Task: estimate the PBEsol result for ordered Mg0.5Cd0.5WO3 [Pmn21] (biaxially strained by -3.6% in the (010) plane, cell otherwise fixed).
Answer: mean biaxial stress (tension positive) -19.19 GPa

Task: estimate the PBEsol result for I2 K2 Na2 O1 [I4/mmm] (remark: doubtful).
Answer: mh* (harmonic average over directions) 1.468 mₑ

Task: estimate the LDA result for As1 Cl1 F4 Sn4 [Cm] (remark: doubtful: it includes the strain energy of another functional's geometry).
Answer: enthalpy of formation -1.5 eV/atom

Task: estimate the r2SCAN result for B2 La1 S6 Sc1 [R-3] (lattice fixed to that of LuScB2S6).
Answer: CBM effective mass 0.84 mₑ

Task: estimate the PBEsol result for bcc molybdenum.
Answer: bulk modulus 278 GPa
Measurements on it find a bulk modulus of 262.6 GPa (bcc, 298 K).

Task: estimate the PBE0@PBE result for a freestanding sheet of gold(I) bromide.
Answer: calculated band gap 3.8 eV

Q: What does GLLB-SC give for vacancy-ordered double perovskite rubidium hexabromostannate (biaxially strained by +1% in the (110) plane, cell otherwise fixed) (remark: doubtful)?
A: The mh* (harmonic average over directions) is 1.588 mₑ.

Q: What does LDA give for Ca2 Nb1 O6 Sc1 [Pmm2]?
A: The calculated minimum direct band gap is 2.487 eV.

Q: What does optB88-vdW give for cesium [Im-3m]?
A: The bulk modulus is 6 GPa.
When it is measured, the bulk modulus is 2 GPa (298 K, isothermal).

Q: What does GW (G₀W₀@PBE) give for SnPtS3Se [P3m1] (-2.4% biaxial strain in the (0001) plane, other dimensions held)?
A: The calculated minimum direct band gap is 1.974 eV.

Task: estimate the PBEsol result for Hg2 Si2 Sr1 [Imm2] (remark: doubtful: it includes the strain energy of another functional's geometry).
Answer: enthalpy of formation -0.2 eV/atom

Q: What does PBE+U give for As2 Cu2 Ni1 O7 [C2/c]?
A: The a is 16.42 Å, the cell length b is 4.953 Å, the c-axis lattice parameter is 9.150 Å and the lattice angle β of the conventional cell is 111.9 deg.

Task: estimate the PBE result for Co1 Cu8 Ni3 [Pm-3m] (biaxially strained by -2.4% in the (110) plane).
Answer: density of states within about 0.4 eV of the Fermi energy 0.872 states/eV per atom, spin polarization near EF -25.59 %, maximum local spin moment 1.607 μ_B, energy difference ΔE with respect to the unstrained lattice 4.495 meV atom⁻¹ and mean biaxial stress (tension positive) -2.515 GPa

Task: estimate the MACE-MPA-0 (machine-learned potential) result for Cd1 O2 Te1 Ti1 [P4/mmm].
Answer: VRH shear modulus G 44.42 GPa, modulus of elasticity (Hill average) 115.0 GPa, elastic modulus C11 286.1 GPa, elastic modulus C12 94.71 GPa, elastic modulus C13 18.80 GPa and elastic modulus C33 115.7 GPa

Task: estimate the PBE result for C11b TaNi2.
Answer: in-plane ρλ product 12.56 10⁻¹⁶ Ω m² and ρ × λ parallel to the c axis 15.44 10⁻¹⁶ Ω m²

Q: What does PW91 give for RuRhAg2 [P4/mmm]?
A: The density of states within about 0.2 eV of the Fermi energy is 1.649 states/eV per atom and the ⟨vF⟩ is 2.542 10⁵ m/s.

Q: What does PBEsol give for a freestanding sheet of ordered PtSe1.5S0.5?
A: The valence band maximum below the vacuum level is 5.8 eV.

Q: What does PBE give for Cd3Zn3C2Te2 [Cmm2]?
A: The enthalpy of formation is 0.4 eV/atom.

Task: estimate the HSEsol result for mercury(I) tellurite [Pma2].
Answer: calculated minimum direct band gap 3.245 eV

Q: What does r2SCAN give for a freestanding sheet of gallium telluride (+3% in-plane uniaxial strain perpendicular to the shortest lattice vector)?
A: The valence band maximum below the vacuum level is 5.5 eV.

Task: estimate the MS2 result for cubic lutetium dihydride.
Answer: density of states within about 0.2 eV of the Fermi energy 0.188 states/eV per atom and ⟨vF⟩ 7.403 10⁵ m/s

Task: estimate the PBEsol result for C1 Cr3 N3 Ta1 [P3m1].
Answer: a 2.761 Å, c-axis lattice parameter 10.56 Å, volumetric mass density 9.311 g/cc, average nearest-neighbor distance ⟨dNN⟩ 2.038 Å, distance from nitrogen to the closest atom in its first coordination shell 2.014 Å and maximum first-shell bond length around nitrogen 2.187 Å

Task: estimate the rev-vdW-DF2 result for indium monosulfide [P63/mmc] (initial structure: wurtzite).
Answer: Fermi-level density of states 0.549 states/eV per atom and ⟨vF⟩ 5.391 10⁵ m/s

Q: What does SevenNet-l3i5 (machine-learned potential) give for C2 N3 Ta2 W3 [Pm]?
A: The VRH shear modulus G is 134.1 GPa, the modulus of elasticity (Hill average) is 357.0 GPa, the VRH Poisson's ratio is 0.331, the polycrystalline longitudinal elastic wave velocity vl is 5.902 km/s, the polycrystalline transverse sound velocity is 2.967 km/s and the Debye temperature derived from elastic moduli is 449.9 K.